{"compound": "LiLu₅Se₈", "space_group": "Cm", "method": "r2SCAN+rVV10", "magnetization M [μ_B/atom]": 0.00}
{"compound": "InAlTe₂", "space_group": "I4/mcm", "method": "HSEsol", "formation enthalpy [eV/atom]": -0.46}